DFT results

Q: What does GGA-PBEsol give for orthorhombic titanium monosilicide in Cmmm ((100)-plane biaxial strain: +1.2%)?
A: The lowest optical phonon at the zone centre (negative if imaginary) is 123.4 cm⁻¹.